DFT results

beta-silicon nitride (P6<sub>3</sub>/m), vacancy-O pair (V<sub>Si</sub>–O<sub>i</sub>), q = +3, point group C1 | DFT-r2SCAN | ⟨d(O–N)⟩ over 2 N neighbors of the defect O: 1.410 angstrom | total spin magnetic moment: 1 μ_B